DFT results

At the GGA-PBEsol level, the NiSi2(111) surface (Fm-3m, #225) (9.4 Å thick) shows a mean distance to the nearest neighbour of 2.306 Å, a distance between the film's outermost nuclei of 7.514 Å and a shortest distance between two atoms of 2.295 Å.